Calculated properties

With PBEsol, we obtain for AuK$_4$RbAs$_2$ [R$\bar{3}$m] a calculated band gap of 0.79 eV.

Calculations on CdHgO<sub>2</sub> [R-3m] with r2SCAN yield a lowest optical phonon at the zone centre (negative if imaginary) of 87.36 cm⁻¹.

Calculations on hexagonal MnCoGe with AM05 yield a calculated band gap of 0.00 eV.

Calculations on SrAuCuGe<sub>2</sub> [I-4m2] with HSE06 yield a lowest optical phonon at the zone centre (negative if imaginary) of 40.45 cm⁻¹.

With HSE06, we obtain for Rh<sub>2</sub>CuAl [Fm-3m] a volume of 12.9 Å³ per atom.

With SOGGA11, we obtain for Sn<sub>2</sub>GeSe<sub>3</sub> [P3m1] (+1.6% biaxial strain in the (11-20) plane) (remark: doubtful) a volume of 24.3 Å³ per atom.

With PBEsol, we obtain for Bi<sub>2</sub>Sb<sub>4</sub>O<sub>8</sub>S [P-1] a volume of 17.6 Å³ per atom.

With HSE06, we obtain for AgCuCdSiS4 [I-4] a calculated smallest direct gap of 2.122 eV.

With r2SCAN, we obtain for B<sub>2</sub>AsP [P3m1] (1 + 1 superlattice) a volume of 12.7 Å³ per atom.

Calculations on 1T-niobium ditelluride [P-3m1] with vdW-DF3-opt1 yield a density of states within about 0.4 eV of the Fermi level of 0.621 states/eV per atom.

Calculations on TaVW<sub>2</sub> [P2/m] (on the lattice of TaNbW2) with HSE06 yield a density of states within about 0.2 eV of the Fermi level of 0.841 states/eV per atom and a mean Fermi velocity of 4.705 10⁵ m/s.

With v2-sregTM, we obtain for Hg<sub>4</sub>SiGe<sub>3</sub>Te<sub>4</sub> [P3m1] (remark: doubtful) a density of states within about 0.4 eV of the Fermi level of 0.180 states/eV per atom.